In2Se (space group P63/mmc), Pb substituting for In, 1 in 16
functional: HSE
ΔE_sub: 0.5 eV

NiIr₄La₂Ge₃ (space group No. 115), Ag_{Ir} (site 2 of 3), substituted fraction x = 1/12
functional: GGA-PBEsol
ΔE_sub: 1.3 eV